Calculated properties

Task: estimate the r2SCAN result for InAgF5 in No. 71.
Answer: ⟨μ_spin(Ag)⟩ including induced moments 1 Bohr magnetons

Task: estimate the r²SCAN+U+rVV10 result for CoSb2S2O4F12 in No. 2.
Answer: ⟨μ_spin(Co)⟩ including induced moments 3 Bohr magnetons

Q: What does r²SCAN+U+rVV10 give for CsTl2TiI6 in P1?
A: The ⟨μ_spin(Ti)⟩ including induced moments is 1 Bohr magnetons.

Task: estimate the r2SCAN result for barium gadolinium fluoride (BaGdF5) in No. 15.
Answer: ⟨μ_spin(Gd)⟩ including induced moments 7 Bohr magnetons

Task: estimate the r2SCAN result for V3MnAl2 in P4mm.
Answer: ⟨μ_spin(Mn)⟩ including induced moments 2.96 Bohr magnetons

Task: estimate the r²SCAN+U result for K3Mn2Cl2F5 in I4/mmm.
Answer: ⟨μ_spin(Mn)⟩ including induced moments 5 Bohr magnetons

Task: estimate the r²SCAN+U result for Cs2VO8P2 in No. 62.
Answer: ⟨μ_spin(V)⟩ including induced moments 1 Bohr magnetons

Q: What does r²SCAN+U give for InAlVF6 in P312?
A: The ⟨μ_spin(V)⟩ including induced moments is 3 Bohr magnetons.

Q: What does r2SCAN give for VPtO4 in No. 109?
A: The ⟨μ_spin(V)⟩ including induced moments is 1 Bohr magnetons.

Task: estimate the r²SCAN+U result for ZrCrCa2O6 in No. 14.
Answer: ⟨μ_spin(Cr)⟩ including induced moments 2 Bohr magnetons

Q: What does r²SCAN+rVV10 give for C3H9Cl2CuNO2 in No. 14?
A: The ⟨μ_spin(Cu)⟩ including induced moments is 1 Bohr magnetons.

Q: What does r²SCAN+U give for BaCo2(PO4)2·H2O in No. 5?
A: The ⟨μ_spin(Co)⟩ including induced moments is 3 Bohr magnetons.

Task: estimate the r2SCAN result for NiMn2Zr3 in No. 123 (remark: With all its spins parallel, the crystal lies 1.7 meV per spin above this order in r2SCAN, which is far less than in the model. So its spins don't follow the model, and none of these values can be relied on).
Answer: ⟨μ_spin(Mn)⟩ including induced moments 2.32 Bohr magnetons

Q: What does r²SCAN+U give for MnFeF4 in P21/c?
A: The ⟨μ_spin(Mn)⟩ including induced moments is 5 Bohr magnetons and the ⟨μ_spin(Fe)⟩ including induced moments is 4 Bohr magnetons.

Q: What does r²SCAN+U give for MnFeB2O6 in No. 2?
A: The ⟨μ_spin(Mn)⟩ including induced moments is 4 Bohr magnetons and the ⟨μ_spin(Fe)⟩ including induced moments is 5 Bohr magnetons.

Task: estimate the r²SCAN+rVV10 result for FeCs2Se2 in No. 72.
Answer: ⟨μ_spin(Fe)⟩ including induced moments 4 Bohr magnetons

Q: What does r²SCAN+U give for CrErTeO6 in No. 163?
A: The ⟨μ_spin(Cr)⟩ including induced moments is 3 Bohr magnetons.

Task: estimate the r2SCAN result for Ti4CuZn3 in P4/mmm.
Answer: ⟨μ_spin(Ti)⟩ including induced moments 0.92 Bohr magnetons

Task: estimate the r2SCAN result for CoMoGe in No. 62.
Answer: ⟨μ_spin(Co)⟩ including induced moments 1.01 Bohr magnetons

Q: What does r²SCAN+U give for Co2NiF6 in No. 136?
A: The ⟨μ_spin(Ni)⟩ including induced moments is 2 Bohr magnetons and the ⟨μ_spin(Co)⟩ including induced moments is 3 Bohr magnetons.

Task: estimate the r²SCAN+rVV10 result for CsTcHBr6 in P-1.
Answer: ⟨μ_spin(Tc)⟩ including induced moments 3 Bohr magnetons

Q: What does r2SCAN give for MgGeIrO6 in No. 163?
A: The ⟨μ_spin(Ir)⟩ including induced moments is 2.61 Bohr magnetons.

Task: estimate the r2SCAN result for manganese phosphorus trisulfide (MnPS3) in No. 12.
Answer: ⟨μ_spin(Mn)⟩ including induced moments 4.94 Bohr magnetons

Task: estimate the r²SCAN+U+rVV10 result for VSn2Br6 in No. 14.
Answer: ⟨μ_spin(V)⟩ including induced moments 3 Bohr magnetons